Simulation summary

compound & space group & system & method & remark & result \\
\hline
SnGe2 & I41/amd & - & DFT (r2SCAN) & - & compression modulus 58 GPa \\
Pt2AgHg2 & R-3m & - & DFT (PBEsol) & - & total magnetic moment per atom 0.00 μ_B/atom \\
RaHfN2 & Pna21 & neutral N monovacancy & DFT (r2SCAN) & unsure & net moment change per monovacancy (ΔM_vac) 0.00 μ_B \\
Li18Cd11Sn10S38 & P1 & - & DFT (r2SCAN) & - & compression modulus 36 GPa \\